Simulation summary

Task: estimate the r2SCAN+rVV10 result for a shorted capacitor of wurtzite AlN (0001) between Si-ended NiSi2(001) electrodes (8 cation planes thick, fluorite-type NiSi2 strained to fit the film, abrupt single-domain model, at the interface that the polarization points away from) (remark: not checked against measurements; an electrode reconstructed).
Answer: surface density of contacts between the film's N and the electrode's Si 12.0 per nm², shortest N(film)–Si(electrode) distance 1.84 Å, average N(film)–Si(electrode) bond length 1.88 Å, surface density of contacts between the film's Al and the electrode's Si 4.0 per nm², shortest Al(film)–Si(electrode) distance 2.70 Å and average Al(film)–Si(electrode) bond length 2.71 Å